Computed values

1. Rb2MgSiTe4 in I-42m: DFT (PBEsol) static dielectric constant 9.0
2. ordered Mg0.5Cd0.5Se in P-4m2, biaxially strained by +1.5% in the (100) plane: DFT (PBEsol) (remark: doubtful) static dielectric constant 9.1
3. MgLa2SiO6 in R-3: DFT (PBEsol) static dielectric constant 25.1
4. K2NaSc3Se6 in Cm: r2SCAN meta-GGA static dielectric constant 15.1
5. Rb4AuCl3 in Cmmm: r2SCAN meta-GGA static dielectric constant 5.2
6. Al2HfO5 in Cmcm: r2SCAN+D3(BJ) static dielectric constant 40.7
7. MgSe (magnesium selenide) in R3m, +3% axial strain along [1-100] at fixed cross-section: DFT (PBEsol) static dielectric constant 7.5
8. ordered Mg0.2Zn0.8Se in I-4m2: r2SCAN+D4 static dielectric constant 8.8
9. alpha-beryllium monoxide, +6.75% shear deformation between [1-100] and [11-20]: PBEsol+D3(BJ) static dielectric constant 7.0 [lab value: unstrained BeO (P63mc): static permittivity = 6.5 (ceramic, at 1 MHz)]
10. PbFCl-type SrFI: DFT (PBEsol) static dielectric constant 7.8
11. rhombohedral tetraaluminium tricarbide, +5.4% shear deformation between [0001] and [11-20]: DFT (PBEsol) static dielectric constant 17.7
12. Sc2HfO5 in C2/c: DFT (PBEsol) static dielectric constant 21.1